Simulation summary

1. zirconium tetrabromide (ZrBr4) (space group P2/c): hybrid DFT (HSE06) calculated energy gap 3.78 eV